Simulation summary

orthorhombic Sn2PdBa [Cmcm, No. 63] by r²SCAN -> hyperbolic bandwidth 0.00 eV, average interband ε₂ between 800 and 2500 nm 21
HfVB4 [P6/mmm] by r²SCAN -> hyperbolic bandwidth 0.00 eV, average interband ε₂ between 800 and 2500 nm 27
monoclinic ZnNi2Y2 [C2/c, No. 15] by r²SCAN -> hyperbolic bandwidth 0.00 eV, average interband ε₂ between 800 and 2500 nm 44
monoclinic Ga4Pt2Ba3 [C2/m, No. 12] by r²SCAN -> hyperbolic bandwidth 0.00 eV, average interband ε₂ between 800 and 2500 nm 32
Ni4Si [I4/m] by r²SCAN -> hyperbolic bandwidth 0.00 eV, average interband ε₂ between 800 and 2500 nm 45
YbPdGa2 [Cmcm] by r²SCAN -> hyperbolic bandwidth 0.00 eV, average interband ε₂ between 800 and 2500 nm 42
tetragonal InZn4Ag3Ba2 [P-4m2, No. 115] by r²SCAN -> hyperbolic bandwidth 0.00 eV, average interband ε₂ between 800 and 2500 nm 45
BaPt2SnSb [P4/nmm] by r²SCAN -> hyperbolic bandwidth 0.00 eV, average interband ε₂ between 800 and 2500 nm 25
TaNbSe4 [C2/m] by r2SCAN+rVV10 -> hyperbolic bandwidth 0.30 eV, average interband ε₂ between 800 and 2500 nm 15
tetragonal GaNi9Mn2 [P4/mmm, No. 123] by r²SCAN -> hyperbolic bandwidth 0.00 eV, average interband ε₂ between 800 and 2500 nm 35
monoclinic BiPt4Pd2 [C2/m, No. 12] by r²SCAN -> hyperbolic bandwidth 0.00 eV, average interband ε₂ between 800 and 2500 nm 74
orthorhombic Al2Pt8Zr [Immm, No. 71] by r²SCAN -> hyperbolic bandwidth 0.00 eV, average interband ε₂ between 800 and 2500 nm 36
orthorhombic AuRh2Mg5 [Pbam, No. 55] by r²SCAN -> hyperbolic bandwidth 0.00 eV, average interband ε₂ between 800 and 2500 nm 38
tetragonal Zn7AuY2 [P-4m2, No. 115] by r²SCAN -> hyperbolic bandwidth 0.00 eV, average interband ε₂ between 800 and 2500 nm 35
orthorhombic MoHf2B2 [Immm, No. 71] by r²SCAN -> hyperbolic bandwidth 0.00 eV, average interband ε₂ between 800 and 2500 nm 39
TiAgB [R-3m] by r²SCAN -> hyperbolic bandwidth 0.00 eV, average interband ε₂ between 800 and 2500 nm 50
monoclinic Y5SiS5 [C2/m, No. 12] by r²SCAN -> hyperbolic bandwidth 0.14 eV, average interband ε₂ between 800 and 2500 nm 2.0
tetragonal RuZr2 [P4/mmm, No. 123] by r²SCAN -> hyperbolic bandwidth 0.00 eV, average interband ε₂ between 800 and 2500 nm 43
tetragonal SnZnPdIr [I-4m2, No. 119] by r²SCAN -> hyperbolic bandwidth 0.00 eV, average interband ε₂ between 800 and 2500 nm 21
Ca2Ni4Sn3Ge [P-4m2] by r²SCAN -> hyperbolic bandwidth 0.00 eV, average interband ε₂ between 800 and 2500 nm 38
hexagonal Ru3CaB2 [P6/mmm, No. 191] by r²SCAN -> hyperbolic bandwidth 0.00 eV, average interband ε₂ between 800 and 2500 nm 41
orthorhombic Y2Ge5 [Pmmn, No. 59] by r²SCAN -> hyperbolic bandwidth 0.00 eV, average interband ε₂ between 800 and 2500 nm 37
monoclinic GaZnPt [Cm, No. 8] by r²SCAN -> hyperbolic bandwidth 0.00 eV, average interband ε₂ between 800 and 2500 nm 31
monoclinic Ga5Mg [Cm, No. 8] by r²SCAN -> hyperbolic bandwidth 0.00 eV, average interband ε₂ between 800 and 2500 nm 107
Y5Ir2Ag [I4/mcm] by r²SCAN -> hyperbolic bandwidth 0.00 eV, average interband ε₂ between 800 and 2500 nm 43
orthorhombic AlMg2Ca8 [Imm2, No. 44] by r²SCAN -> hyperbolic bandwidth 0.00 eV, average interband ε₂ between 800 and 2500 nm 35
monoclinic Y4Sr3S8 [C2/m, No. 12] by r2SCAN+rVV10 -> hyperbolic bandwidth 0.18 eV, average interband ε₂ between 800 and 2500 nm 0.85
Li4CdAl3 [P-4m2] by r²SCAN -> hyperbolic bandwidth 0.00 eV, average interband ε₂ between 800 and 2500 nm 14
Sr2RhPd4Sn3 [P-4m2] by r²SCAN -> hyperbolic bandwidth 0.00 eV, average interband ε₂ between 800 and 2500 nm 30
tetragonal GaNi6Nb [P4/mmm, No. 123] by r²SCAN -> hyperbolic bandwidth 0.00 eV, average interband ε₂ between 800 and 2500 nm 53
tetragonal Ru3MgSc4 [P4/mmm, No. 123] by r²SCAN -> hyperbolic bandwidth 0.00 eV, average interband ε₂ between 800 and 2500 nm 31
orthorhombic Al5Ag5Ba2 [Pmmm, No. 47] by r²SCAN -> hyperbolic bandwidth 0.00 eV, average interband ε₂ between 800 and 2500 nm 28